With GGA-PBEsol, we obtain for a neutral magnesium antisite on the gallium site (4-fold site) in ordered Mg0.5Zn0.5Ga2O4 (C2/m) (28-atom cell) a calculated largest gap near EF of 1.901 eV and a calculated ε(lowest unoccupied) − ε(highest occupied) of 0.000 eV. Measurements on undoped Mg0.5Zn0.5Ga2O4 (alloy, spinel, Fd-3m) find an optical gap of 4.75 eV (single crystal, pseudo-direct, optical absorption).
Calculations on the Ga2Ir3Fe(101) surface (P4/mmm) (11.4 Å film) with HSE yield a calculated energy band gap of 0.00 eV.
Calculations on the (010) surface of K2Li2HfSe4 (C2/m) (4.0 Å film) with N12-SX (remark: doubtful: it includes the strain energy of another functional's geometry) yield a surface energy per unit area of 0.26 J m⁻².
With GGA-PBEsol, we obtain for the (010) surface of TlHgCl3 (Pnma) (4.3 Å film) a surface energy per unit area of 0.10 J m⁻².
With HSEsol, we obtain for the (001) surface of Sr2Bi3 (Pnna) (9.9 Å film) a D(E) averaged from about 0.2 eV below to about 0.2 eV above EF of 0.378 states/eV per atom.
With EV93, we obtain for the Co7V3(100) surface (C2/m) (18.6 Å film) (remark: doubtful: the cells may be in different spin or electronic states, so their differences needn't come from the stated change) an electron work function of 3.49 eV.
Calculations on the half-Heusler IrZrAs(110) surface (17.2 Å film) with HSE yield a calculated energy band gap of 0.41 eV.
With r2SCAN+rVV10, we obtain for TlHfSe2Cl (P21/m) a directional harmonic mean hole mass ⟨1/mh*⟩⁻¹ of 0.584 m₀.